Calculated properties

Formula  Space group  Theory  Remark  Energy relative to the composition-weighted average of Cr$_3$PtN and Cr$_3$PdN in their Pm-3m forms [meV per atom]
PtPdCr$_6$N$_2$  Fm-3m  HSE06  doubtful: the cell and its end members may not have kept one structure  -0.714